First-principles data

HSE06 ΔSCF on r2SCAN geometries run on amorphous 2:3:1 indium-gallium-zinc oxide, metal atom (of those within 4 Å) whose 1s level changes most at interstitial H (charge +1) (remark: not checked against measurements; a learned potential made the glass; without the cell's charged background, about 0.2 eV higher per unit of positive charge; some sites include a lasting rearrangement of the glass) finished: site-averaged Ga 2p CLS (20 Ga sites, site BE minus mean Ga BE in the defect-free film) = 0.24 eV, minimum Ga 2p core-level shift (CLS) across 20 Ga sites, referenced to the mean Ga binding energy in the defect-free film = -0.22 eV, Ga 2p chemical shift with respect to the average Ga 2p binding energy in the defect-free film, highest of 20 sites where that atom is gallium = 0.67 eV, mean Ga 2p core-level binding-energy shift over the 16 sites bonded to 4 O (relative to the Ga mean in the defect-free film) = 0.29 eV, mean Ga 2p core-level binding-energy shift over the 3 sites bonded to 5 O (relative to the Ga mean in the defect-free film) = -0.04 eV